DFT results

- clean C54-TiSi2(001), C atom (bonded to 2 C and F, and to Si of the surface) of intact adsorbed hexafluorobutadiene, at a coverage of 0.64/nm²: PBEsol ΔSCF on r²SCAN+rVV10 geometries (remark: its lab check passed, but had no case like this; the thin slab distorts; the surface is metastable, as it has a lower form; at best metastable, as a reacted form is lower) BE(C 1s) relative to the Fermi edge with single-line experimental calibration 286.08 eV
- pristine molybdenum (110) substrate, C atom (in C2H5; bonded to 3 H and C, and to Mo of the surface) of reacted AlEt3 (split into C4H10Al (on Mo) and C2H5 (on Mo)), at a coverage of 0.89/nm²: PBEsol ΔSCF on r²SCAN+rVV10 geometries (remark: its lab check passed, but had no case like this; other products may be lower) BE(C 1s) relative to the Fermi edge with single-line experimental calibration 285.24 eV
- bare NiSi(010), in the setting Pnma, whose b is the shortest axis, C atom (in C8H13Pt; bonded to H, 2 C and Pt; one of 4 alike) of reacted Pt(MeCp)Me3 (split into C8H13Pt (on Si) and CH3 (on Si)), coverage 0.89 per nm²: PBEsol ΔSCF on r²SCAN+rVV10 geometries (remark: its lab check passed, but had no case like this; the thin slab distorts; the surface is metastable, as it has a lower form; other products may be lower; the hole is probably overscreened in this small cell; a charge-transfer final state, so the main line may lie higher) BE(C 1s) relative to the Fermi edge with single-line experimental calibration 284.74 eV
- low-cristobalite SiO2 (101) facet terminated by single silanols at 4.9/nm², C atom (in C8H21HfN2O; bonded to 2 H, N and C; one of 4 alike) of the adsorbed product of the step O-Hf(NEt2)3* + H2O → O-Hf(NEt2)2(OH)* + HNEt2 (earlier: Hf(NEt2)4 binds at O-H and loses NEt2 as HNEt2), at a coverage of 0.61/nm²: HSE06 ΔSCF on r²SCAN+rVV10 geometries (remark: its lab check passed, but had no case like this; the product may have lower forms) E_B(C 1s) (adsorbate-free surface E_vac = 0, calibrated to one experimental line) 290.58 eV
- bare CoSi2(111), ending in a Si-Co-Si trilayer, C atom (bonded to H and 2 C, and to Si and Co of the surface) of intact adsorbed MgCp2, coverage 0.91 per nm²: RPBE ΔSCF on r²SCAN+rVV10 geometries (remark: its lab check passed, but had no case like this; partly dissociated, with a bond stretched by over 18%) BE(C 1s) relative to the Fermi edge with single-line experimental calibration 284.57 eV
- (-111)-oriented monoclinic HfO2 after surface hydroxylation (2.3 × 10¹⁴ terminal and 2.3 × 10¹⁴ bridging OH groups/cm²), C atom (bonded to H, 2 C and Zr; one of 5 alike) of intact adsorbed ZrCp(NMe2)3, at a coverage of 0.76/nm²: PBEsol ΔSCF on r²SCAN+rVV10 geometries (remark: its lab check passed, but had no case like this) E_B(C 1s) (adsorbate-free surface E_vac = 0, calibrated to one experimental line) 290.03 eV
- Ru(0001)-(2×2) with 0.25 ML of O in hcp sites, C atom (bonded to 3 H and N; C-N 1.46 Å; one of 4 alike) of intact adsorbed ZrCp(NMe2)3, at a coverage of 0.99/nm²: r²SCAN ΔSCF on r²SCAN+rVV10 geometries (remark: its lab check passed, but had no case like this) BE(C 1s) relative to the Fermi edge with single-line experimental calibration 285.25 eV
- AlN (0001) face with adsorbed fluorine (F/top-layer Al atomic ratio = 0.75), C atom (in C2H6Al; bonded to 3 H and Al) of reacted AlMe2Cl (split into C2H6Al (on Al and F) and Cl (on Al)), at a coverage of 1.00/nm²: r²SCAN ΔSCF on r²SCAN+rVV10 geometries (remark: its lab check passed, but had no case like this; the slab has an unscreened polarization field; the slab's own field lowers the top's lines by roughly 0.55 eV against the substrate's; other products may be lower) E_B(C 1s) (adsorbate-free surface E_vac = 0, calibrated to one experimental line) 289.65 eV
- amorphous Al2O3 with a surface OH density of 7.2 nm⁻², C atom (bonded to 3 H and N; one of 2 alike) of intact adsorbed HNMe2, at a coverage of 0.90/nm²: r²SCAN ΔSCF on r²SCAN+rVV10 geometries (remark: one small patch, and a learned potential made the glass; the surface is metastable, as it has a lower form) E_B(C 1s) (adsorbate-free surface E_vac = 0, calibrated to one experimental line) 291.45 eV
- pristine RuAl(110), C atom (in C8H10O2Ru; bonded to 2 H, C and Ru; one of 2 alike) of reacted tricarbonyl(2,3-dimethylbutadiene)ruthenium (split into C8H10O2Ru (on Al and Ru) and CO (on Ru)), at a coverage of 1.00/nm²: r²SCAN ΔSCF on r²SCAN+rVV10 geometries (remark: its lab check passed, but had no case like this; other products may be lower; a charge-transfer final state, so the main line may lie higher) BE(C 1s) relative to the Fermi edge with single-line experimental calibration 283.34 eV
- (2×2)-O_fcc/Ir(111) at θ_O = 0.25, C atom (in CH3; bonded to 3 H, and to O of the surface) of reacted AlHMe2 (split into CH3Al (on Ir and O), H (on Ir) and CH3 (on O)), at a coverage of 0.98/nm²: PBEsol ΔSCF on r²SCAN+rVV10 geometries (remark: its lab check passed, but had no case like this; other products may be lower) BE(C 1s) relative to the Fermi edge with single-line experimental calibration 285.49 eV
- adsorbate-free Si(100) with buckled Si-Si dimers in a p(2×2) arrangement, C atom (bonded to 3 H and Al; one of 2 alike) of intact adsorbed AlMe2(OiPr), at a coverage of 0.85/nm²: HSE06 ΔSCF on r²SCAN+rVV10 geometries (remark: its lab check passed, but had no case like this; at best metastable, as a reacted form is lower) E_B(C 1s) (adsorbate-free surface E_vac = 0, calibrated to one experimental line) 288.26 eV